Computed values

| formula | space group | case | method | remark | defect formation energy at mid-gap [eV] | favoured charge state with the Fermi energy at the middle of the band gap [e] |
|---|---|---|---|---|---|---|
| anatase titanium dioxide | I41/amd | Na interstitial, using elemental reference phases for the atomic chemical potentials | r2SCAN with HSE06 band edges | a lower state may be missing; not checked against measurements | -1.59 | 1 |